Calculated properties

Task: estimate the ωB97M-V/SMD//B3LYP-D4 result for the first transition state in the aqueous cleavage of the Si-Si bond of Si(OH)-Si across the dimer of a nine-atom cage cut from Si(100) and capped with H (a cluster model of silicon) by water (3 further explicit waters, in pure water, direct path with no adduct; at this point: Si-O forms, Si-Si breaks and H transfer).
Answer: Si-Si Wiberg bond order (bond to the leaving group) 0.55, intrinsic atomic orbital charge on the central Si 0.84 e, intrinsic atomic orbital charge on the leaving Si -0.25 e and Si-O Wiberg bond order (forming bond) 0.44

Task: estimate the ωB97M-V/SMD//B3LYP-D4 result for the first transition state in the aqueous oxidation of the Si-Si bond of Si(SiH3)F2-SiH3 (a cluster model of silicon) by peracetic acid with HF (3 further explicit waters, etchant at 1 mol/L, its parts already together, multistep oxidation; at this point: Si-O forms and H transfer).
Answer: Si-Si Wiberg bond order (bond to the leaving group) 0.94, intrinsic atomic orbital charge on the central Si 1.13 e, intrinsic atomic orbital charge on the leaving Si 0.35 e and Si-O Wiberg bond order (forming bond) 0.23

Q: What does ωB97M-V/SMD//B3LYP-D4 give for the second transition state in the aqueous cleavage of the Si-Si bond of SiH-Si across the dimer of a nine-atom cage cut from Si(100) and capped with H (a cluster model of silicon) by OH⁻ (3 further explicit waters, etchant at 1 mol/L, associative path; at this point: Si-Si breaks)?
A: The Si-Si Wiberg bond order (bond to the leaving group) is 0.71, the intrinsic atomic orbital charge on the central Si is 0.45 e and the intrinsic atomic orbital charge on the leaving Si is -0.12 e.

Q: What does ωB97M-V/SMD//B3LYP-D4 give for the intermediate in the aqueous oxidation of the Si-Si bond of Si(OH)-Si across the dimer of a nine-atom cage cut from Si(100) and capped with H (a cluster model of silicon) by peracetic acid (3 further explicit waters, etchant at 1 mol/L, multistep oxidation; at this point: adduct)?
A: The Si-Si Wiberg bond order (bond to the leaving group) is 0.90, the intrinsic atomic orbital charge on the central Si is 0.76 e and the intrinsic atomic orbital charge on the leaving Si is -0.03 e.

Q: What does ωB97M-V/SMD//B3LYP-D4 give for the second transition state in the aqueous cleavage of the Si-Si bond of SiH(OH)-SiH2 in the ring SiH(OH)(SiH2)3 (a cluster model of amorphous silicon) by HF (3 further explicit waters, etchant at 1 mol/L, associative path; at this point: Si-Si breaks)?
A: The Si-Si Wiberg bond order (bond to the leaving group) is 0.36, the intrinsic atomic orbital charge on the central Si is 1.12 e and the intrinsic atomic orbital charge on the leaving Si is -0.25 e.

Q: What does ωB97M-V/SMD//B3LYP-D4 give for the third transition state in the aqueous cleavage of the Si-Si bond of SiH(NH2)2-SiH3 (a cluster model of silicon-rich nitride) by HF2⁻ (3 further explicit waters, etchant at 1 mol/L, associative path; at this point: Si-Si breaks)?
A: The Si-Si Wiberg bond order (bond to the leaving group) is 0.29, the intrinsic atomic orbital charge on the central Si is 1.54 e and the intrinsic atomic orbital charge on the leaving Si is -0.26 e.

Q: What does ωB97M-V/SMD//B3LYP-D4 give for the second transition state in the aqueous cleavage of the Si-Si bond of SiH(SiH3)F-SiH3 (a cluster model of silicon) by water (3 further explicit waters, in pure water, associative path; at this point: Si-Si breaks and 2 H transfers)?
A: The Si-Si Wiberg bond order (bond to the leaving group) is 0.11, the intrinsic atomic orbital charge on the central Si is 1.25 e and the intrinsic atomic orbital charge on the leaving Si is -0.21 e.

Task: estimate the ωB97M-V/SMD//B3LYP-D4 result for the second transition state in the aqueous oxidation of the Si-Si bond of SiH(GeH3)(SiH3)-SiH3 (a cluster model of SiGe) by H2O2 (3 further explicit waters, etchant at 1 mol/L, multistep oxidation; at this point: Si-O forms, Si-Si breaks, O-O breaks and H transfer).
Answer: Si-Si Wiberg bond order (bond to the leaving group) 0.74, intrinsic atomic orbital charge on the central Si 0.04 e, intrinsic atomic orbital charge on the leaving Si 0.64 e and Si-O Wiberg bond order (forming bond) 0.15

Q: What does ωB97M-V/SMD//B3LYP-D4 give for the intermediate in the aqueous cleavage of the Si-Si bond of SiH(SiH3)2-SiH3 (a cluster model of silicon) by two HF (3 further explicit waters, etchant at 1 mol/L, its parts already together, associative path; at this point: adduct)?
A: The Si-Si Wiberg bond order (bond to the leaving group) is 0.96, the intrinsic atomic orbital charge on the central Si is 0.38 e, the intrinsic atomic orbital charge on the leaving Si is 0.36 e and the Si-F Wiberg bond order (new bond) is 0.36.

Task: estimate the ωB97M-V/SMD//B3LYP-D4 result for the second transition state in the aqueous cleavage of the Si-Si bond of SiHF2-SiH3 (a cluster model of silicon) by HF (3 further explicit waters, etchant at 1 mol/L, associative path; at this point: Si-Si breaks and H transfer).
Answer: Si-Si Wiberg bond order (bond to the leaving group) 0.27, intrinsic atomic orbital charge on the central Si 1.75 e and intrinsic atomic orbital charge on the leaving Si -0.17 e

Task: estimate the ωB97M-V/SMD//B3LYP-D4 result for the second transition state in the aqueous cleavage of the Si-Si bond of Si(SiH3)3-SiH3 (a cluster model of silicon) by HF2⁻ (3 further explicit waters, etchant at 1 mol/L, associative path; at this point: Si-Si breaks and H transfer).
Answer: Si-Si Wiberg bond order (bond to the leaving group) 0.14, intrinsic atomic orbital charge on the central Si 0.46 e and intrinsic atomic orbital charge on the leaving Si -0.10 e

Q: What does ωB97M-V/SMD//B3LYP-D4 give for the first transition state in the aqueous oxidation of the Si-Si bond of Si(SiH3)(PH2)(OH)-SiH3 (a cluster model of silicon with phosphorus) by H2O2 (3 further explicit waters, etchant at 1 mol/L, multistep oxidation; at this point: Si-O forms and 2 H transfers)?
A: The Si-Si Wiberg bond order (bond to the leaving group) is 0.91, the intrinsic atomic orbital charge on the central Si is 0.77 e, the intrinsic atomic orbital charge on the leaving Si is 0.32 e and the Si-O Wiberg bond order (forming bond) is 0.35.

Task: estimate the ωB97M-V/SMD//B3LYP-D4 result for the first transition state in the aqueous cleavage of the Si-Si bond of SiH2(OH)-SiH2SiH3 (a cluster model of silicon) by HF2⁻ (3 further explicit waters, etchant at 1 mol/L, associative path; at this point: Si-F forms).
Answer: Si-Si Wiberg bond order (bond to the leaving group) 0.94, intrinsic atomic orbital charge on the central Si 0.90 e, intrinsic atomic orbital charge on the leaving Si 0.16 e and Si-F Wiberg bond order (forming bond) 0.16

Task: estimate the ωB97M-V/SMD//B3LYP-D4 result for the intermediate in the aqueous oxidation of the Si-Si bond of Si(SiH3)F2-SiH3 (a cluster model of silicon) by peracetic acid with HF (3 further explicit waters, etchant at 1 mol/L, its parts already together, multistep oxidation; at this point: adduct).
Answer: Si-Si Wiberg bond order (bond to the leaving group) 0.90, intrinsic atomic orbital charge on the central Si 1.15 e, intrinsic atomic orbital charge on the leaving Si 0.32 e and Si-O Wiberg bond order (new bond) 0.46

Q: What does ωB97M-V/SMD//B3LYP-D4 give for the first transition state in the aqueous cleavage of the Si-Si bond of Si(OH)2F-SiH3 (a cluster model of silicon) by OH⁻ (3 further explicit waters, etchant at 1 mol/L, associative path; at this point: Si-O forms)?
A: The Si-Si Wiberg bond order (bond to the leaving group) is 0.90, the intrinsic atomic orbital charge on the central Si is 1.57 e, the intrinsic atomic orbital charge on the leaving Si is 0.29 e and the Si-O Wiberg bond order (forming bond) is 0.18.

Q: What does ωB97M-V/SMD//B3LYP-D4 give for the intermediate in the aqueous oxidation of the Si-Si bond of SiF-Si at a corner of a ten-atom cage cut from silicon and capped with H, as on a (111) face (a cluster model of silicon) by H2O2 (3 further explicit waters, etchant at 1 mol/L, multistep oxidation; at this point: adduct)?
A: The Si-Si Wiberg bond order (bond to the leaving group) is 0.77, the intrinsic atomic orbital charge on the central Si is 0.72 e, the intrinsic atomic orbital charge on the leaving Si is 0.09 e and the Si-O Wiberg bond order (new bond) is 0.62.

Task: estimate the ωB97M-V/SMD//B3LYP-D4 result for the transition state in the aqueous oxidation of the Si-Si bond of SiH3-SiH3 (a cluster model of silicon) by H2O2 with HCl (3 further explicit waters, etchant at 1 mol/L, its parts already together, one-step oxidation; at this point: 2 Si-O bonds form, Si-Si breaks, O-O breaks and H transfer).
Answer: Si-Si Wiberg bond order (bond to the leaving group) 0.77, intrinsic atomic orbital charge on the central Si 0.43 e, intrinsic atomic orbital charge on the leaving Si 0.54 e and Si-O Wiberg bond order (forming bond) 0.16

Task: estimate the ωB97M-V/SMD//B3LYP-D4 result for the second transition state in the aqueous oxidation of the Si-Si bond of SiF2-Si on an edge of a ten-atom cage cut from silicon and capped with H, as on a (100) face (a cluster model of silicon) by HO2⁻ (3 further explicit waters, etchant at 1 mol/L, multistep oxidation; at this point: Si-O forms, Si-Si breaks, O-O breaks and H transfer).
Answer: Si-Si Wiberg bond order (bond to the leaving group) 0.60, intrinsic atomic orbital charge on the central Si 1.39 e and intrinsic atomic orbital charge on the leaving Si -0.04 e

Task: estimate the ωB97M-V/SMD//B3LYP-D4 result for the intermediate in the aqueous oxidation of the Si-Si bond of Si(SiH3)(PH2)(OH)-SiH3 (a cluster model of silicon with phosphorus) by H2O2 (3 further explicit waters, etchant at 1 mol/L, multistep oxidation; at this point: adduct).
Answer: Si-Si Wiberg bond order (bond to the leaving group) 0.79, intrinsic atomic orbital charge on the central Si 0.78 e and intrinsic atomic orbital charge on the leaving Si 0.27 e

Task: estimate the ωB97M-V/SMD//B3LYP-D4 result for the first intermediate in the aqueous cleavage of the Si-Si bond of SiH2(OH)-Si(SiH3)3 (a cluster model of silicon) by HF2⁻ (3 further explicit waters, etchant at 1 mol/L, associative path; at this point: adduct).
Answer: Si-Si Wiberg bond order (bond to the leaving group) 0.90, intrinsic atomic orbital charge on the central Si 0.96 e, intrinsic atomic orbital charge on the leaving Si -0.24 e and Si-F Wiberg bond order (new bond) 0.37

Q: What does ωB97M-V/SMD//B3LYP-D4 give for the first transition state in the aqueous oxidation of the Si-Si bond of Si(OH)2F-SiH3 (a cluster model of silicon) by HO2⁻ (3 further explicit waters, etchant at 1 mol/L, multistep oxidation; at this point: Si-O forms)?
A: The Si-Si Wiberg bond order (bond to the leaving group) is 0.89, the intrinsic atomic orbital charge on the central Si is 1.57 e, the intrinsic atomic orbital charge on the leaving Si is 0.29 e and the Si-O Wiberg bond order (forming bond) is 0.18.

Q: What does ωB97M-V/SMD//B3LYP-D4 give for the first transition state in the aqueous cleavage of the Si-Si bond of SiF-Si under the dimer of a nine-atom cage cut from Si(100) and capped with H (a cluster model of silicon) by water (3 further explicit waters, in pure water, direct path with no adduct; at this point: Si-O forms, Si-Si breaks and 2 H transfers) (remark: a structure keeps a stray imaginary mode; the vibrations don't confirm a saddle)?
A: The Si-Si Wiberg bond order (bond to the leaving group) is 0.11, the intrinsic atomic orbital charge on the central Si is 1.07 e, the intrinsic atomic orbital charge on the leaving Si is -0.32 e and the Si-O Wiberg bond order (forming bond) is 0.69.

Task: estimate the ωB97M-V/SMD//B3LYP-D4 result for the third transition state in the aqueous oxidation of the Si-Si bond of SiH2(OH)-Si(SiH3)2GeH3 (a cluster model of SiGe) by H2O2 (3 further explicit waters, etchant at 1 mol/L, multistep oxidation; at this point: Si-O forms, Si-Si breaks, O-O breaks and H transfer).
Answer: Si-Si Wiberg bond order (bond to the leaving group) 0.66, intrinsic atomic orbital charge on the central Si 1.03 e and intrinsic atomic orbital charge on the leaving Si -0.14 e

Q: What does ωB97M-V/SMD//B3LYP-D4 give for the first transition state in the aqueous oxidation of the Si-Si bond of Si(SiH3)F2-SiH3 (a cluster model of silicon) by H2O2 with H3O⁺ (3 further explicit waters, etchant at 1 mol/L, its parts already together, multistep oxidation; at this point: Si-O forms and H transfer)?
A: The Si-Si Wiberg bond order (bond to the leaving group) is 0.93, the intrinsic atomic orbital charge on the central Si is 1.14 e, the intrinsic atomic orbital charge on the leaving Si is 0.34 e and the Si-O Wiberg bond order (forming bond) is 0.40.

Q: What does ωB97M-V/SMD//B3LYP-D4 give for the first intermediate in the aqueous cleavage of the Si-Si bond of SiH2F-SiH3 (a cluster model of silicon) by water (3 further explicit waters, in pure water, associative path; at this point: adduct)?
A: The Si-Si Wiberg bond order (bond to the leaving group) is 0.95, the intrinsic atomic orbital charge on the central Si is 0.93 e, the intrinsic atomic orbital charge on the leaving Si is 0.31 e and the Si-O Wiberg bond order (new bond) is 0.46.

Task: estimate the ωB97M-V/SMD//B3LYP-D4 result for the second transition state in the aqueous cleavage of the Si-Si bond of SiH2(OH)-SiH2PH2 (a cluster model of phosphorus-doped silicon) by HF (3 further explicit waters, etchant at 1 mol/L, associative path; at this point: Si-Si breaks and 2 H transfers).
Answer: Si-Si Wiberg bond order (bond to the leaving group) 0.14, intrinsic atomic orbital charge on the central Si 1.41 e and intrinsic atomic orbital charge on the leaving Si -0.20 e

Task: estimate the ωB97M-V/SMD//B3LYP-D4 result for the first intermediate in the aqueous cleavage of the Si-Si bond of SiH(OH)-Si on an edge of a ten-atom cage cut from silicon and capped with H, as on a (100) face (a cluster model of silicon) by HF (3 further explicit waters, etchant at 1 mol/L, associative path; at this point: adduct).
Answer: Si-Si Wiberg bond order (bond to the leaving group) 0.90, intrinsic atomic orbital charge on the central Si 0.94 e, intrinsic atomic orbital charge on the leaving Si -0.04 e and Si-F Wiberg bond order (new bond) 0.35

Task: estimate the ωB97M-V/SMD//B3LYP-D4 result for the first transition state in the aqueous cleavage of the Si-Si bond of SiH2(OH)-SiH2PH2 (a cluster model of phosphorus-doped silicon) by water (3 further explicit waters, in pure water, direct path with no adduct; at this point: Si-O forms, Si-Si breaks and H transfer).
Answer: Si-Si Wiberg bond order (bond to the leaving group) 0.22, intrinsic atomic orbital charge on the central Si 1.30 e, intrinsic atomic orbital charge on the leaving Si -0.19 e and Si-O Wiberg bond order (forming bond) 0.67

Task: estimate the ωB97M-V/SMD//B3LYP-D4 result for the second transition state in the aqueous cleavage of the Si-Si bond of SiH3-SiH3 (a cluster model of silicon) by OH⁻ (3 further explicit waters, etchant at 1 mol/L, associative path; at this point: Si-Si breaks).
Answer: Si-Si Wiberg bond order (bond to the leaving group) 0.63, intrinsic atomic orbital charge on the central Si 0.75 e and intrinsic atomic orbital charge on the leaving Si 0.01 e

Task: estimate the ωB97M-V/SMD//B3LYP-D4 result for the first intermediate in the aqueous cleavage of the Si-Si bond of Si(SiH3)2(OH)-SiH3 (a cluster model of silicon) by water (helped by NH3) (3 further explicit waters, etchant at 1 mol/L, associative path; at this point: adduct).
Answer: Si-Si Wiberg bond order (bond to the leaving group) 0.91, intrinsic atomic orbital charge on the central Si 0.80 e and intrinsic atomic orbital charge on the leaving Si 0.28 e

Q: What does ωB97M-V/SMD//B3LYP-D4 give for the second transition state in the aqueous cleavage of the Si-Si bond of Si(SiH3)F2-SiH3 (a cluster model of silicon) by HCl (3 further explicit waters, etchant at 1 mol/L, its parts already together, associative path; at this point: Si-Si breaks and 2 H transfers)?
A: The Si-Si Wiberg bond order (bond to the leaving group) is 0.07, the intrinsic atomic orbital charge on the central Si is 1.40 e and the intrinsic atomic orbital charge on the leaving Si is -0.25 e.

Q: What does ωB97M-V/SMD//B3LYP-D4 give for the intermediate in the aqueous cleavage of the Si-Si bond of Si(OH)3-SiH3 (a cluster model of silicon) by water (4 further explicit waters, in pure water, associative path; at this point: adduct)?
A: The Si-Si Wiberg bond order (bond to the leaving group) is 0.89, the intrinsic atomic orbital charge on the central Si is 1.51 e and the intrinsic atomic orbital charge on the leaving Si is 0.30 e.